Computed values

| crystal | space group | case | theory | calculated band gap [eV] |
|---|---|---|---|---|
| MnS2O6F2 | P-3 | sheet, 2 layers | LDA+U | 4.54 |
| Ti4Nb4Mo4Co3Cu | P-43m | - | DFT (r2SCAN) | 0.00 |